{"compound": "bismuth tellurochloride", "system": "two-dimensional structure, +0.8% uniaxial strain along the shortest lattice vector", "method": "PBEsol", "lowest optical phonon at the zone centre (negative if imaginary) [cm⁻¹]": 95.58}
{"compound": "trigonal indium gallium sulfide InGa3S4", "space_group": "P3m1", "system": "at the lattice parameters of InGa3Se4", "method": "r2SCAN+D3(BJ)", "lowest optical phonon at the zone centre (negative if imaginary) [cm⁻¹]": 13.39}
{"compound": "tetragonal hafnium tungsten carbide HfWC2", "space_group": "P4/mmm", "method": "PET-MAD-S 1.6 (machine-learned potential)", "lowest optical phonon at the zone centre (negative if imaginary) [cm⁻¹]": 103.8}
{"compound": "orthorhombic Sn2SbVO6", "space_group": "Amm2", "method": "PET-OMat-S (machine-learned potential)", "lowest optical phonon at the zone centre (negative if imaginary) [cm⁻¹]": -118.1}
{"compound": "cubic potassium copper gallium chloride K2CuGaCl6", "space_group": "Fm-3m", "method": "PBEsol", "lowest optical phonon at the zone centre (negative if imaginary) [cm⁻¹]": -44.99}
{"compound": "indium nitride", "method": "PBE+D3(BJ)", "lowest optical phonon at the zone centre (negative if imaginary) [cm⁻¹]": 82.28}
{"compound": "L10 iron palladium", "system": "pressure: 2.5 GPa", "method": "r²SCAN", "lowest optical phonon at the zone centre (negative if imaginary) [cm⁻¹]": 172.0}
{"compound": "orthorhombic GeSiO4", "space_group": "Cmmm", "system": "at the lattice parameters of TiSiO4", "method": "PBE", "lowest optical phonon at the zone centre (negative if imaginary) [cm⁻¹]": 196.0}
{"compound": "molybdenum ditelluride", "system": "two-dimensional structure, uniaxial strain of +0.8% in the sheet plane, transverse to the shortest primitive vector", "method": "Stillinger-Weber (force field)", "lowest optical phonon at the zone centre (negative if imaginary) [cm⁻¹]": 116.8}
{"compound": "β-magnesium chloride", "space_group": "P-3m1", "system": "(0001) biaxial strain, ε = +1%", "method": "LDA", "lowest optical phonon at the zone centre (negative if imaginary) [cm⁻¹]": 164.0}
{"compound": "rhombohedral scandium indium nitride ScInN2", "space_group": "R-3m", "system": "(0001) biaxial strain, ε = +1.5%", "method": "PET-OMat-S+D3(BJ) (machine-learned potential)", "lowest optical phonon at the zone centre (negative if imaginary) [cm⁻¹]": 141.2}
{"compound": "trigonal lithium calcium magnesium oxide Li2Ca2Mg2O5", "space_group": "P-3m1", "method": "PBE", "lowest optical phonon at the zone centre (negative if imaginary) [cm⁻¹]": 123.4, "mean electronic relative permittivity": 3.466}
{"compound": "TaNb5C2N4", "space_group": "C2/m", "method": "PET-OMAD-S (machine-learned potential)", "lowest optical phonon at the zone centre (negative if imaginary) [cm⁻¹]": -70.15}
{"compound": "silicon-XII", "system": "(0001) biaxial strain, ε = -0.5%", "method": "spline MEAM (force field)", "remark": "doubtful: this method may have relaxed the cell to another structure than the given one", "lowest optical phonon at the zone centre (negative if imaginary) [cm⁻¹]": 264.8}
{"compound": "Na2Nb4O11", "space_group": "C2/m", "method": "SevenNet-0+D3(BJ) (machine-learned potential)", "lowest optical phonon at the zone centre (negative if imaginary) [cm⁻¹]": 72.65}
{"compound": "trigonal HgSiNBi", "space_group": "P3m1", "method": "optB88-vdW", "lowest optical phonon at the zone centre (negative if imaginary) [cm⁻¹]": 33.27}
{"compound": "cubic intermetallic LiAg2Ga", "space_group": "Fm-3m", "method": "PET-MAD-S 1.6 (machine-learned potential)", "lowest optical phonon at the zone centre (negative if imaginary) [cm⁻¹]": 99.42}
{"compound": "InCl", "space_group": "Cmcm", "method": "LDA", "lowest optical phonon at the zone centre (negative if imaginary) [cm⁻¹]": 26.57}
{"compound": "trigonal HfSiC2", "space_group": "P3m1", "method": "PET-OMAD-S (machine-learned potential)", "lowest optical phonon at the zone centre (negative if imaginary) [cm⁻¹]": 12.36}
{"compound": "wurtzite AlSb", "space_group": "P63mc", "method": "r²SCAN", "lowest optical phonon at the zone centre (negative if imaginary) [cm⁻¹]": 50.36}
{"compound": "B4 magnesium oxide", "method": "PET-OMAD-S (machine-learned potential)", "lowest optical phonon at the zone centre (negative if imaginary) [cm⁻¹]": 185.5}
{"compound": "titanium disulfide", "system": "two-dimensional structure", "method": "r²SCAN", "remark": "doubtful", "lowest optical phonon at the zone centre (negative if imaginary) [cm⁻¹]": 114.1}
{"compound": "orthorhombic copper tantalum oxide CuTaO3", "space_group": "Cmcm", "method": "PW91", "remark": "doubtful: it relaxed to a cell whose proportions differ from the given one's by over 8%", "lowest optical phonon at the zone centre (negative if imaginary) [cm⁻¹]": 36.34}
{"compound": "monoclinic tin cadmium zinc oxide SnCdZn4O6", "space_group": "Cm", "method": "SevenNet-l3i5 (machine-learned potential)", "lowest optical phonon at the zone centre (negative if imaginary) [cm⁻¹]": 46.08}
{"compound": "monoclinic lanthanum tantalate", "space_group": "P2/c", "system": "ε_[001] = -1%, uniaxial", "method": "r²SCAN", "lowest optical phonon at the zone centre (negative if imaginary) [cm⁻¹]": 101.6}
{"compound": "trigonal tellurium", "system": "+2.25% shear deformation between [1-100] and [11-20]", "method": "PBE+D3(BJ)", "lowest optical phonon at the zone centre (negative if imaginary) [cm⁻¹]": 79.36}
{"compound": "B1 strontium oxide", "system": "ε_[001] = +2%, uniaxial", "method": "PBEsol", "lowest optical phonon at the zone centre (negative if imaginary) [cm⁻¹]": 155.6, "mean electronic relative permittivity": 3.880, "experimental value": "unstrained SrO (Fm-3m): electronic permittivity 3.3 (from n squared)"}
{"compound": "rhombohedral copper indium telluride", "space_group": "R-3m", "method": "PBEsol", "lowest optical phonon at the zone centre (negative if imaginary) [cm⁻¹]": 55.46}
{"compound": "BaTiO3", "space_group": "Amm2", "method": "PBE", "lowest optical phonon at the zone centre (negative if imaginary) [cm⁻¹]": -48.87}
{"compound": "tetragonal trisodium phosphate", "space_group": "I-42m", "system": "at the lattice parameters of Na3VO4", "method": "r²SCAN", "lowest optical phonon at the zone centre (negative if imaginary) [cm⁻¹]": 140.0}
{"compound": "rutile tin dioxide", "space_group": "P42/mnm", "system": "+2.25% shear deformation between [100] and [001]", "method": "r2SCAN+D3(BJ)-ATM", "lowest optical phonon at the zone centre (negative if imaginary) [cm⁻¹]": 114.4}
{"compound": "trigonal hafnium zirconium niobium nitride HfZrNbN3", "space_group": "P3m1", "method": "PBE", "lowest optical phonon at the zone centre (negative if imaginary) [cm⁻¹]": 77.00}